Calculated properties

| Compound | Space group | Functional | Result |
|---|---|---|---|
| F₃H₄MgN | I4/mcm, no. 140 | DFT (r2SCAN) | average volume per atom 7.4 Å³ per atom |
| AsGe₈Sb₂Te₅Zr₈ | Cmm2, no. 35 | DFT (r2SCAN) | ρ 7.35 g/cc; cohesive energy 4.80 eV per atom; electronic density of states at the Fermi level N(EF) 0.214 per eV per atom |
| LuO₃Sc | P-1, no. 2 | DFT (r2SCAN) | average volume per atom 12.9 Å³ per atom |
| Nb2O3 | C2/c | DFT (r2SCAN) | average volume per atom 11.6 Å³ per atom |